Simulation summary

Crystal	Space group	System	Functional	Remark	Result
CdInSbTe	Pmn2₁, orthorhombic	-	HSE06+D3	-	ΔE_f -0.28 eV atom⁻¹
ScWSi	Pnma	-	r2SCAN+rVV10	-	net magnetization 0.00 μB per atom
SrNi₂Cd	Pmma, orthorhombic	-	DFT-PBEsol	-	ΔE_f -0.14 eV atom⁻¹
GaAl₃N₄	Pm, monoclinic	(013) face	DFT-r2SCAN	-	γ_surf 2.37 J/m^2
LuBiO₄	P2/c, monoclinic	vanadium substituting for bismuth	the study of a defect in HSE06 (on r2SCAN's structures)	-	donor ionisation energy E_C − E_D calculated with HSE06 0.78 eV; distance of the deepest charge transition level from the closer band edge, calculated with HSE06 0.78 eV
Sr₃V₂O₈	R3̄m, rhombohedral	(101̄1) face	DFT-r2SCAN	on (10−11), C next to Sr, H to O	final-state energy for CH₄ dissociation onto adjacent sites (r2SCAN) 1.41 eV
CsZn₄As₃	P4/mmm, tetragonal	-	DFT-r2SCAN	-	net magnetization 0.00 μB per atom
NaYHgS₃	Cmcm, orthorhombic	-	HSE06+D3	-	ΔE_f -1.38 eV atom⁻¹
Zr₂CuSb₃	P4̄m2, tetragonal	(001) face	RPBE	-	energy of hydrogen adsorption with the revised Perdew–Burke–Ernzerhof (RPBE) functional -0.07 eV; E_ads of OH (RPBE) 0.20 eV; RPBE adsorption energy of H relative to that of OH -0.26 eV
Zn₁₂TiSi₅O₂₄	P1, triclinic	-	r2SCANh	-	V/N 12.6 A^3/atom
PrTa₃O₉	P2₁/m, monoclinic	-	DFT-r2SCAN	-	ΔE_f -3.29 eV atom⁻¹
Sr2CuAl7	I4/mmm	-	DFT-r2SCAN	-	modulus of rigidity (G) 46 GPa; elastic modulus (E) 110 GPa
chalcopyrite LiInSe₂	I4̄2d, tetragonal	(110) face, atoms: as cut	r2SCAN+rVV10	-	E_vac − E_VBM (semilocal DFT) 5.57 eV; semilocal EA 3.35 eV
BaCu	P6₃/mmc, hexagonal	-	r2SCAN+rVV10	-	V/N 34.8 A^3/atom
Cu2MgGeSe4	Pmn21	neutral Se vacancy, Se-rich	DFT-r2SCAN	-	formation enthalpy 2.23 eV
Sm₂Te₃	Pnma, orthorhombic	-	the study of doping limits (r2SCAN, against HSE06's band edges)	-	n-type Fermi-level limit below E_C -1.14 eV; VBM-referenced Fermi energy at the hole-doping limit -0.38 eV